Within r²SCAN, Sr2PdPt3Ge4 in P-4m2 is found to have a mean Bader charge (Sr) of 1.43 e, a mean Bader charge (Pd) of -0.50 e, a mean Bader charge (Pt) of -1.13 e and a mean Bader charge (Ge) of 0.26 e.
Within r²SCAN, Co1 Ge1 U1 in Pnma is found to have a mean Bader basin volume (U) of 20.1 Å³, a mean Bader basin volume (Co) of 14.5 Å³ and a mean Bader basin volume (Ge) of 18.3 Å³.
La4AgZn3 in P4/mmm was studied in r²SCAN (remark: metallic, and in good metals electrons carry most of the heat), where its bulk over shear modulus equals 2.18, its longitudinal sound speed equals 3.49 km/s, its transverse sound speed equals 1.86 km/s, its mean sound speed equals 2.08 km/s, its Debye temperature equals 207 K and its minimum lattice thermal conductivity equals 0.45 W/(m K).
Bi1 Se2 Te1 Y4 in P2/m was studied in r²SCAN+rVV10, where its permittivity at 633 nm (ε1) equals 0.66 and its permittivity at 633 nm (ε2) equals 7.1.
Within r²SCAN, In1 Sc2 Ti1 in Ama2 is found to have a magnetisation of 0.37 T and a spin polarisation at Fermi level of 53 %.
Within r²SCAN+SOC, C6 Mn2 N6 Ru1 in P-31m is found to have a magnetic anisotropy constant of 0.12 MJ/m³ and a magnetic anisotropy energy of 0.076 meV per magnetic atom.
Within r²SCAN, Ba2 Cu1 Pd2 in Immm is found to have an interband ε2 (3 eV) of 11 and an interband ε2 (5 eV) of 5.0.
Bi2 Ga1 Mg4 in P1 was studied in r²SCAN, where its shear modulus equals 13.2 GPa, its Young's modulus equals 35.1 GPa, its Poisson ratio equals 0.33, its density equals 5.63 g/cm³, its hydrostatic bulk modulus equals 32.2 GPa and its universal anisotropy index equals 1.3.
Within r²SCAN+rVV10, Ge2 Na4 Te5 in P-1 is found to have a nearest neighbours (Ge–Ge) of 2.46 Å, a nearest neighbours (Ge–Te) of 2.56 Å and a nearest neighbours (Na–Te) of 3.13 Å.
Within r²SCAN shifted to the HSE06 gap, CuCrSe2 in R3m is found to have a refractive index at long wavelengths of 3.37, an electronic permittivity of 11.4, a refractive index at 589 nm of 4.07, a birefringence at long wavelengths of 0.104, a birefringence at 589 nm of 0.294 and an onset of direct absorption at 1 per μm of 1.68 eV.
Bi1 Br1 Mn1 S2 in C2/m was studied in r²SCAN, where its elastic constant (C11) equals 65.7 GPa, its elastic constant (C12) equals 30.7 GPa, its elastic constant (C13) equals 20.0 GPa, its elastic constant (C22) equals 93.3 GPa, its elastic constant (C23) equals 28.2 GPa and its elastic constant (C33) equals 67.5 GPa.
Within r²SCAN, SrRh2Bi2 in P21/m is found to have a bulk modulus of 86 GPa.